Within PET-MAD-S 1.6 (machine-learned potential), BaHgSbH [P4/nmm] is found to have a shear modulus (Hill average) of 16.73 GPa, a Young's modulus (Hill average) of 42.93 GPa, an elastic constant C11 of 60.84 GPa, an elastic constant C12 of 21.83 GPa, an elastic constant C13 of 24.86 GPa and an elastic constant C33 of 38.50 GPa. InGaBi2 [P3m1] was studied in PBEsol, where its volume equals 35 Å³/atom. Within HSEsol, AuPd4 [I4/mmm] is found to have a lowest optical phonon at the zone centre (negative if imaginary) of 96.45 cm⁻¹. TiNb3Mo2C3 [P3m1] was studied in optPBE-vdW, where its theoretical band gap equals 0.0 eV. Within HSE06, Sc2WN4 [Fddd] is found to have a volume of 13 Å³/atom. Within LAK, Nb3AlC [Pm-3m] is found to have a density of states within about 0.2 eV of the Fermi level of 1.318 states/eV per atom. Hf2Cr3Mn [R-3m] was studied in PET-OMat-S (machine-learned potential), where its volume equals 15 Å³/atom. 1T-PdSe2 [P-3m1] was studied in HSE06+D3(BJ), where its density of states within about 0.4 eV of the Fermi level equals 0.291 states/eV per atom. NbMoW10 [P-1] was studied in r²SCAN, where its formation energy equals 0.0 eV/atom. Within PBEsol, ScPd2Ga2 [P-3m1] is found to have a formation energy of -0.7 eV/atom. Within PET-OMAD-S (machine-learned potential), lead(IV) sulfide [I4/mcm] (+3.6% [100] uniaxial strain) is found to have a volume of 23 Å³/atom. Hf2Ta2C3N [Pmmm] was studied in PET-OMat-S (machine-learned potential), where its volume equals 12 Å³/atom. lithium hexafluorogermanate [P-31m] was studied in r²SCAN, where its lowest optical phonon at the zone centre (negative if imaginary) equals 173.8 cm⁻¹, its mean electronic relative permittivity equals 2.115, its long-wavelength refractive index (mean over directions) equals 1.454 and its birefringence (extraordinary less ordinary index) equals 0.001. Within HSE06, Cd5SeTe4 [R3m] (-2% biaxial strain in the (0001) plane) (remark: without LO-TO splitting) is found to have a highest zone-center phonon of 187 cm-1. ordered PbSe0.5S0.5 [P4mm] was studied in r2SCAN+rVV10, where its volume equals 28 Å³/atom. Within PBEsol, Ru2Ni3 [C2/m] is found to have a magnetic moment of 0.2 μB/atom.